Calculated properties

The (110) face of FeSbO₄ [I4₁md] was studied in r2SCAN+U, where its specific surface energy equals 1.31 J m⁻².